Calculated properties

## Mo→Al substitution (Mo in place of Al) at the Σ3 (111)[1-10] symmetric tilt GB in CsCl-structure IrAl, 0.62 nm² per solute atom
RPBE results
remark: not checked against measurements; the fracture surfaces are metastable
Rice-Wang change in the work of separation per solute atom (negative if embrittling) (solute left where the cleavage finds it): 1.36 eV

## gas-phase dissociative electron attachment e⁻ + SbH(tBu)2 → Sb(tBu)2 + H⁻
CCSD(T)//ωB97X-D3(BJ) results
remark: not checked against measurements
thermochemical threshold energy at 0 K: 2.11 eV

## Si-rich a-SiN:H with 13 at.% H (Si52N56H16 model), reaction Si-Si + NH3 → Si-NH2 + H-Si of one molecule with one Si-Si bond, at one 2.37 Å bond picked as typical, with the attacked Si bonded to 2 N and 2 Si, and the leaving Si to 1 H, 2 N and 1 Si at angles of 100°, 114° and 119° to the bond, in the product
r2SCAN+rVV10 results
remark: the glass is a bond-switching model; other bonds change too
distance from the attacked Si to the leaving Si: 3.18 Å
distance from the attacked Si to the molecule's N: 1.85 Å
distance from the molecule's N to the transferred H: 2.49 Å
distance from the leaving Si to the transferred H: 1.50 Å

## adsorbate-free Ru(0001), C atom (in C6H6N; bonded to H and 2 C, and to Ru of the surface; C-C 1.43 to 1.44 Å, C-surface Ru 2.17 Å; one of 3 alike) of the adsorbed product of the step aniline → NHPh* + H* (aniline dissociates at a bond to H), surface concentration Γ = 0.99 nm⁻²
r2SCAN ΔSCF on r2SCAN+rVV10 geometries results
remark: not checked against measurements; the product may have lower forms
core-level C 1s binding-energy shift (relative to C bonded to H and 2 C in gaseous aniline, C-C 1.39 to 1.40 Å, after adding the adsorbate-free surface's work function): -0.61 eV
initial-state part of the C 1s shift (relative to C bonded to H and 2 C in gaseous aniline, C-C 1.39 to 1.40 Å, after adding the adsorbate-free surface's work function): 2.01 eV
final-state (screening) part of the C 1s shift (relative to C bonded to H and 2 C in gaseous aniline, C-C 1.39 to 1.40 Å, after adding the adsorbate-free surface's work function): -2.62 eV